First-principles data

ZrSiO (P4/nmm, No. 129) by DFT (PBEsol) -> compression modulus 186 GPa
MnCoGe (Pnma) by DFT (PBEsol) -> phonon-limited electrical resistivity at room temperature in the lowest-resistivity direction 28.71 uOhm cm, average phonon-limited current spin polarization 81 %, magnitude of the mean phonon-limited current spin polarization 81 %, phonon-limited current spin polarization P, maximized over direction 90 %
diamond cubic Si (Fd-3m) by DFT (r2SCAN) -> TDDFT absorption depth at 30.4 nm 217.6 nm, TDDFT absorption depth at 58.4 nm 92.0 nm, reflectivity at 30.4 nm (TDDFT) 0.17 %, reflectivity at 58.4 nm (TDDFT) 5.6 %
MgCo2MnO6 (R3, No. 146), temperature: 300, mass of: Co, mass: 27.0 by Boltzmann equation in r2SCAN+U, with Co's mass set to 27 -> average frequency-normalised phonon broadening at room temperature from Boltzmann transport in r2SCAN+U with a modified mass for one element 0.46 %, coherence fraction κ_C/κ_L at room temperature (r2SCAN+U, BTE, one element's mass changed) 0.58 %, 4ph share of the total scattering rate of heat-carrying phonons at room temperature (r2SCAN+U phonon BTE, mass substitution on one element) 2.0 %, mean free path Λ_50 at which the normalised cumulative κ_lat reaches 0.5 (r²SCAN+U BTE, one element's mass modified, T = 300 K) 73.6 nm
Cr3SiB4 (Pmmm), (001) surface by DFT (r2SCAN) -> workfunction 4.84 eV
YTh3In2 (Fmm2, No. 42) by DFT (r2SCAN) -> compression modulus 63 GPa
TiGe2O6 (P42/mnm, No. 136) by DFT (r2SCAN) -> mean atomic volume 9.7 Å3/atom
HgZnSnTe4 (P-421m, No. 113) by r2SCAN+rVV10 -> net magnetic moment μ 0.00 μB per atom